Within the study of doping limits (r2SCAN, against HSE06's band edges), Tl₂BaTe₂ [R3̄m] is found to have an EF − EV at the p-type doping limit of -0.46 eV and an upper limit of the Fermi level under n-type doping, measured down from the CBM of 1.09 eV.
Within the study of doping limits (r2SCAN, against HSE06's band edges), Hg2SiSe4 [I-4] is found to have an EF − EV at the p-type doping limit of 0.43 eV, an upper limit of the Fermi level under n-type doping, measured down from the CBM of -0.01 eV and a higher of the two doping limits, each measured into the gap from its band edge of 0.43 eV.
Within the study of doping limits (r2SCAN, against HSE06's band edges), LiMg3Ga3Te8 [P-4] is found to have an EF − EV at the p-type doping limit of 0.81 eV, an upper limit of the Fermi level under n-type doping, measured down from the CBM of 0.88 eV and a lower of the n-type and p-type doping limits of 0.81 eV.
Al2(CN2)3 [R-3c] was studied in the study of doping limits (r2SCAN, against HSE06's band edges), where its EF − EV at the p-type doping limit equals 1.03 eV and its upper limit of the Fermi level under n-type doping, measured down from the CBM equals 0.47 eV.
Zn4AsS2Cl [I-4] was studied in the study of doping limits (r2SCAN, against HSE06's band edges), where its EF − EV at the p-type doping limit equals 1.15 eV, its upper limit of the Fermi level under n-type doping, measured down from the CBM equals 1.06 eV and its lower of the n-type and p-type doping limits equals 1.06 eV.
Within the study of doping limits (r2SCAN, against HSE06's band edges), Rb2SnP2 [Ibam] is found to have an EF − EV at the p-type doping limit of 0.18 eV and an upper limit of the Fermi level under n-type doping, measured down from the CBM of -0.04 eV.
RaSnO3 [Pm-3m] was studied in the study of doping limits (r2SCAN, against HSE06's band edges), where its EF − EV at the p-type doping limit equals 0.92 eV and its upper limit of the Fermi level under n-type doping, measured down from the CBM equals -2.08 eV.
Within the study of doping limits (r2SCAN+rVV10, against HSE06's band edges), HfSe₂S [P2₁/m] is found to have an EF − EV at the p-type doping limit of -0.35 eV and an upper limit of the Fermi level under n-type doping, measured down from the CBM of -0.51 eV.
Within the study of doping limits (r2SCAN, against HSE06's band edges), Tl₂(CN₂)₃ [R3̄c] is found to have an EF − EV at the p-type doping limit of 2.10 eV.
Within the study of doping limits (r2SCAN, against HSE06's band edges), Cd₄O(PO₄)₂ [P2₁/c] is found to have an EF − EV at the p-type doping limit of 1.03 eV and an upper limit of the Fermi level under n-type doping, measured down from the CBM of -0.20 eV.
Na₁₅Sc₇Ir₈O₃₀ [C2/m] was studied in the study of doping limits (r2SCAN, against HSE06's band edges), where its EF − EV at the p-type doping limit equals -0.52 eV and its upper limit of the Fermi level under n-type doping, measured down from the CBM equals 3.04 eV.
KSr2NClF [P3m1] was studied in the study of doping limits (r2SCAN, against HSE06's band edges), where its EF − EV at the p-type doping limit equals 1.01 eV, its upper limit of the Fermi level under n-type doping, measured down from the CBM equals 0.64 eV and its lower of the n-type and p-type doping limits equals 0.64 eV.
Cu₂GaAlO₄ [P3̄m1] was studied in the study of doping limits (r2SCAN, against HSE06's band edges), where its EF − EV at the p-type doping limit equals -0.75 eV.
rhombohedral GeTe was studied in the study of doping limits (r2SCAN+rVV10, against HSE06's band edges), where its EF − EV at the p-type doping limit equals -0.44 eV and its upper limit of the Fermi level under n-type doping, measured down from the CBM equals 0.66 eV.
ordered Mg₀.₅Zn₀.₅O [I4₁/amd] was studied in the study of doping limits (r2SCAN, against HSE06's band edges), where its EF − EV at the p-type doping limit equals 0.01 eV and its upper limit of the Fermi level under n-type doping, measured down from the CBM equals 0.49 eV.
CsPrO2 [P63/mmc] was studied in the study of doping limits (r2SCAN, against HSE06's band edges), where its EF − EV at the p-type doping limit equals 0.74 eV and its upper limit of the Fermi level under n-type doping, measured down from the CBM equals 0.45 eV.
CsMg₄Ga₅Te₁₂ [P1] was studied in the study of doping limits (r2SCAN, against HSE06's band edges), where its EF − EV at the p-type doping limit equals 1.06 eV, its upper limit of the Fermi level under n-type doping, measured down from the CBM equals 0.67 eV and its lower of the n-type and p-type doping limits equals 0.67 eV.
InGa₃Sb₃As [Pmn2₁] was studied in the study of doping limits (r2SCAN, against HSE06's band edges), where its EF − EV at the p-type doping limit equals -0.92 eV and its upper limit of the Fermi level under n-type doping, measured down from the CBM equals -0.55 eV.
Within the study of doping limits (r2SCAN, against HSE06's band edges), ordered CdTe₀.₅S₀.₅ [R3m] is found to have an EF − EV at the p-type doping limit of -0.44 eV and an upper limit of the Fermi level under n-type doping, measured down from the CBM of -0.87 eV.
Sr₃ONF [Imm2] was studied in the study of doping limits (r2SCAN, against HSE06's band edges), where its EF − EV at the p-type doping limit equals 0.94 eV and its lower of the n-type and p-type doping limits equals 0.94 eV.
Within the study of doping limits (r2SCAN, against HSE06's band edges), Li₂MgSiTe₄ [I4̄] is found to have an EF − EV at the p-type doping limit of 0.75 eV, an upper limit of the Fermi level under n-type doping, measured down from the CBM of 1.11 eV and a lower of the n-type and p-type doping limits of 0.75 eV.
Hg₂SnSe₄ [I4̄] was studied in the study of doping limits (r2SCAN+rVV10, against HSE06's band edges), where its EF − EV at the p-type doping limit equals 0.38 eV and its upper limit of the Fermi level under n-type doping, measured down from the CBM equals -0.49 eV.
Within the study of doping limits (r2SCAN, against HSE06's band edges), ZrSn₃O₈ [Pmmm] is found to have an EF − EV at the p-type doping limit of 0.81 eV and an upper limit of the Fermi level under n-type doping, measured down from the CBM of -1.53 eV.
Within the study of doping limits (r2SCAN, against HSE06's band edges), Sn₂GeO₆ [P4̄2₁m] is found to have an EF − EV at the p-type doping limit of 1.24 eV and an upper limit of the Fermi level under n-type doping, measured down from the CBM of -1.98 eV.